Computed values

Task: estimate the r2SCAN ΔSCF on r2SCAN+rVV10 geometries result for a W atom (in F5W; bonded to 5 F, and to P of the surface) of the adsorbed product of the step WF6 → WF5* + F* on bare InP(110) (coverage 0.68 per nm²) (remark: not checked against measurements; the product may have lower forms; less sure, as electrons probably drifted into a level that the hole pulls down; less sure for a transition metal in a compound).
Answer: W 4f7/2 binding energy shift relative to W bonded to 6 F in gas-phase WF6 -5.57 eV and core-hole screening part of the W 4f7/2 CLS relative to W coordinated to 6 F in an isolated WF6 molecule -4.08 eV